Calculated properties

With hybrid DFT (HSE06), we obtain for Li₂CaTiO₄ (space group I4̄2m) a theoretical minimum vertical gap between the valence and conduction bands of 6.25 eV. Calculations on WO3 (space group Fd-3m) with hybrid DFT (HSE06) yield a theoretical minimum vertical gap between the valence and conduction bands of 4.27 eV. Measurements on WO3 (P21/c) find a smallest direct gap of 3.5 eV (direct optical gap, photoelectrochemical).